Calculated properties

Compound & Space group & Theory & Result \\
\hline
C$_{11}$H$_{12}$ClN$_{3}$S$_{2}$ & P-1 & r2SCAN+rVV10 & energy above the convex hull 197 meV atom⁻¹; cohesion energy 4.74 eV/atom; volumetric mass density 1.54 g/cc \\
NpNa$_{3}$Cl$_{6}$ & R-3 & r2SCAN+rVV10 shifted to the HSE06 gap & index of refraction at 589 nm for light polarized perpendicular to the c-axis 1.62; index of refraction along c at a wavelength of 589 nm 1.67 \\